With PBEsol+DMFT, we obtain for the (100) surface of Ca4Rh2Zn3 in C2/m (14.5 Å film) a largest long-lived d-shell local moment in the paramagnetic state of 0.017 μB, a max. d-shell μ_inst of 0.920 μB and a QP mass enhancement of 1.014.